When dhcp La (P63/mmc) (r2SCAN structure) is calculated with DFT (r2SCAN) (remark: the structure isn't fully relaxed; the lattice has imaginary phonons at 295 K in one or more functionals), the Fermi velocity averaged over the Fermi surface is 3.94 ×10⁵ m/s. When the gas-phase dissociative electron attachment e⁻ + Mo(allyl) → Mo⁻ + allyl is calculated with r2SCAN-D4//ωB97X-D3(BJ) (remark: not checked against measurements), the 0 K thermochemical limit for the reaction is 1.25 eV. We ran PBEsol ΔSCF on r2SCAN+rVV10 geometries on an N atom (in C9H23HfN3; bonded to 2 C and Hf) of the adsorbed product of the step O-Hf(NEtMe)3* + H → O-Hf(NEtMe)2(NMeCHMe)* + H2 (earlier: Hf(NEtMe)4 binds at O-H and loses NEtMe as HNEtMe) on hydroxylated α-cristobalite SiO2(101) (single silanols, 4.9 OH/nm²) (coverage 0.61 × 10¹⁴ cm⁻²) (remark: its lab check passed, but had no case like this; the product may have lower forms) and found that its N 1s XPS binding energy referred to the vacuum level of the surface before adsorption and calibrated to a single measured peak is 402.83 eV. When the reaction N-H* + Si2Cl6 → N-Si(SiCl3)Cl2* + HCl on a-Si3N4 with an areal density of 4.3 per nm² for NH2 and 4.3 per nm² for NH (1.16 nm² supercell) is calculated with ωB97M-V//r2SCAN+rVV10 (remark: r2SCAN+rVV10 missed its lab check on barriers; includes a surface proton's move; its edge-sharing tetrahedra may be unusually reactive; one patch of a glass that a learned potential made; the slab has a lower form), the activation energy Ea referenced to the adsorbed state is 0.82 eV. When HF-induced Ge-H cleavage in GeH(GeH3)2-H (Ge cluster model, aqueous) (1 further explicit water, etchant at 1 mol/L, direct path with no adduct) is calculated with ωB97M-V/SMD//B3LYP-D4 (remark: this method missed its lab check; the change with temperature is unreliable; ωB97M-V's barriers for Ge and SiGe are far above those from measured etch rates), the Δ‡G at 80 °C (greatest increase from the reactants or any preceding local minimum) is 167.1 kJ/mol and the log10 of the per-bond transition state theory rate in s⁻¹ at 80 °C in 1 M etchant is -11.8. When N_i in a stack of amorphous Al2O3 between Mo(110) electrodes at 6.2 excess O per square nanometre (distance to the outermost electrode plane 1.3 Å, interface 1, sheet density 8.9×10¹³ cm⁻²) is calculated with DFT (PBEsol) (remark: one site in one model; the defect moves or rebonds away from this site; only its sign was checked against measurements), the electron barrier shift (positive for an increase in effective work function) is 0.32 eV. When gaseous Li(OH) (name: hydroxolithium) is calculated with PBE0-D3(BJ)//ωB97X-D3(BJ) (remark: not checked against measurements), the vertical ionization energy is 9.11 eV, the IP_ad is 8.66 eV and the electron affinity (vertical) is 0.28 eV. We ran transition-state theory on r2SCAN+rVV10 on butylphosphonic acid adsorbed on Cu2O(100) with 5.6 bridging OH per nm² (a model of copper's native oxide) (1.43 nm² cell) (remark: not checked against measurements) and found that its Arrhenius parameter Ea of molecular desorption at 250 °C is 1.60 eV, its log10(ν_des / s⁻¹) for desorption of the intact molecule at 250 °C is 20.7, its 150 °C rate constant for desorption as the intact molecule, as log10(k/s⁻¹) is 1.7, its 250 °C rate constant for desorption as the intact molecule, as log10(k/s⁻¹) is 5.3, its 350 °C rate constant for desorption as the intact molecule, as log10(k/s⁻¹) is 7.8 and its 450 °C rate constant for desorption as the intact molecule, as log10(k/s⁻¹) is 9.5. When the reaction Rh(MeCp)(chd)* + O* → Rh(chd)* + cyclo[C(CH3)(O)CHCHCHCH]* on Rh(111) (chd: 1,3-cyclohexadiene) is calculated with harmonic transition-state theory on RPBE//rev-vdW-DF2 (remark: the path may rise further; only an estimate, as no saddle converged), the log10(kf/s⁻¹) at 200 °C, per site at unit coverages is 7.3, the log10(kf/s⁻¹) at 300 °C, per site at unit coverages is 8.1, the log10(kf/s⁻¹) at 400 °C, per site at unit coverages is 8.7 and the log10 of the reverse rate constant in s⁻¹ at 300 °C, per site at unit coverages is 1.9. We ran ωB97M-V//ωB97X-D3(BJ) on gaseous GaH2(NMe3) (name: dihydrido(trimethylamine)gallium) (remark: not checked against measurements) and found that its vertical ionization energy is 6.29 eV, its IP_ad is 5.28 eV, its EA (adiabatic) is 0.56 eV and its vertical photodetachment energy of the anion is 1.05 eV. When the Si primary knock-on atom (PKA) in ordered Si0.5Ge0.5 (F-43m, no. 216) (E_recoil = 22.6 eV, single run, T = 0 K, N = 144 atoms, CN = 4 (Ge), PKA direction [1 1 0.17], 28° off the PKA→Ge bond vector, impact parameter b = 0.5 Å to Si 3.9 Å ahead) is calculated with PBEsol on r2SCAN geometries (remark: not checked against measurements), the stored energy of the relaxed damage is 2.50 eV. When layered hexagonal (held flat) GaN with B on 4.17% of the cation sites (clamped to the wurtzite phase's (0001) plane at -1% biaxial strain, one quasi-random Ga46B2N48 cell) is calculated with HSE06 on r2SCAN+rVV10 geometries (remark: not checked against measurements), the valence band maximum relative to that of the wurtzite film, aligned at the anions is -0.12 eV and the energy of the lowest unoccupied state measured from the wurtzite film's, with the anions as the common reference is 0.04 eV. When one Ar atom in amorphous SiOCN with 11 at.% H (Si40O40N18C10H14 model) (bottleneck in one cell, ring of 8 Si + 1 C + 2 N + 5 O, center 2.12 Å from the closest atom of the pristine glass, closest contact d(Ar–H) = 2.34 Å) is calculated with PBE0-D3(BJ) on r2SCAN+rVV10 geometries (remark: not checked against measurements; the glass is a bond-switching model), the Ea for permeation (highest transition state on the easiest route through the glass vs. the free gas) is 0.51 eV and the diffusion activation energy ED (maximum along the most favourable pathway through the glass, measured from the most stable site) is 0.73 eV. When the reaction Ti(N(CH3)2)2Cl2* + Al(N(CH3)2)2* → Al(N(CH3)2)2Cl* + Ti(N(CH3)2)2Cl* on Al-terminated Al3Ti(110) is calculated with r2SCAN+rVV10//rev-vdW-DF2 (remark: this method puts whole depositions too far uphill), the energy change of the surface reaction, each species adsorbed on its own is -0.22 eV. When the aqueous cleavage of the Si-O bond of Si(CH3)3-OSi(OH)3 (a cluster model of a silylated oxide or low-k film) by acid hydrolysis with H3O⁺ (with 3 extra water molecules treated explicitly, 1 mol L⁻¹ etchant, direct pathway involving no adduct) is calculated with PBE0-D3(BJ)/SMD//B3LYP-D4 (remark: this method missed its lab check; the change with temperature is unreliable; probably too high, as the hydronium must stay beside the bond), the log10 of the per-bond transition state theory rate in s⁻¹ at 80 °C in 1 M etchant is -3.3 and the log10 of the per-bond transition state theory rate in s⁻¹ at 160 °C in 1 M etchant is -2.0. We ran LAK on r2SCAN geometries on an O atom (bonded to 3 In and 1 Zn; 3.12 Å from the defect) at interstitial H (charge -1; as a hydroxyl; nearest metals In at 2.6 Å, In at 2.6 Å, Zn at 2.7 Å, Zn at 2.8 Å and Zn at 3.0 Å) in amorphous InGaZnO_x (In/Ga/Zn molar ratio 2/1/2) (remark: such values missed their lab check; a learned potential made the glass; it may ionize in a larger cell; metals trap two of the electrons, and in HSE06 such forms are almost never as stable as charge +1; includes a lasting rearrangement of the glass) and found that its C_Q(¹⁷O) is 3.01 MHz. When H2O adsorbed on a full inhibitor layer of butylphosphonic acid (bound by BuPO3H2 → PC4H10O3* + ½ H2; 5.4 per nm²) on clean Cu(111) (1.48 nm² supercell, gas pressure 10 Pa) is calculated with transition-state theory on optB88-vdW//r2SCAN+rVV10 (remark: r2SCAN+rVV10 missed its lab check on layers' densities and losses; includes a rearrangement of the surface), the lg θeq for molecular adsorption at 250 °C, with no reactions considered is -13.6. When arsenic substituting for magnesium in rutile magnesium fluoride is calculated with DD-RSH-CAM (remark: the host's gap may be too wide), the ε(2−/3−) − Ev is 12.07 eV and the Ec − ε(2−/3−) is 2.14 eV. When the complex formed by a carbon interstitial defect and germanium on a lattice site in diamond cubic silicon (Fd-3m, no. 227) (charge +1, Cs symmetry, local vibrational mode: the highest of 2) is calculated with DFT (r2SCAN), the ¹²C→¹³C isotope shift of the harmonic frequency for the defect's C atom is -25.9 cm-1 and the harmonic frequency shift on substituting ³⁰Si for ²⁸Si at a neighboring site 1.77 Å from the defect C atom is -4.9 cm-1. We ran hybrid DFT (HSE06) on interstitial F next to interstitial H in monoclinic HfO2 (P21/c) (net spin 0 μB at charge 0 and 1 μB at charge -1) (remark: one charge is never the lowest (negative U)) and found that its acceptor ionization energy (0/1−) is 5.59 eV and its Ec − ε(0/1−) is 0.13 eV. We ran DFT (r2SCAN) on model 2 of the a-SiO2/a-InGaZnO4 interface with a nearby oxygen vacancy (1.8 Å into the amorphous SiO2 from interface 1, total charge 0, reaction: Si-Si + NH3 → Si-NH2 + H-Si) (remark: one path at one site in one model; may include a change elsewhere in the stack; more than one step, with one saddle converged; not checked against measurements) and found that its relative energy of the transition state (zero: separated neutral site and NH3 gas molecule) is 0.37 eV. When the gas-phase ion-pair formation e⁻ + CaMe2 → CaMe⁺ + CH3⁻ + e⁻ is calculated with ωB97M-V//ωB97X-D3(BJ) (remark: not checked against measurements), the 0 K thermochemical limit for the reaction is 7.59 eV. When CaRhSn2 intermetallic (Cmcm, no. 63) (r²SCAN geometry, a < c < b setting) is calculated with LAK + Boltzmann transport with a constant mean free path (remark: not checked against measurements), the transverse orbital magnetoresistance ratio averaged over three axes for field times mean free path of 100 T nm is 2.0 %, the transverse orbital magnetoresistance ratio averaged over three axes for field times mean free path of 1000 T nm is 37 %, the longitudinal orbital MR (three-axis average, field × mean free path = 100 T nm) is 0.66 % and the longitudinal orbital MR (three-axis average, field × mean free path = 1000 T nm) is 12 %. We ran rev-vdW-DF2 on the Si-terminated PtSi(011) surface with one Si atom at 1.9 Å depth replaced by Mo (axis convention b < a < c) (remark: this method missed its lab check on pure metals) and found that its substitutional energy of Mo at the Si site (μ_Mo and μ_Si from the pure solids) is 2.65 eV and its segregation energy E_seg with respect to the same type of site at a depth of 5.1 Å (negative if this site is favoured) is -0.50 eV.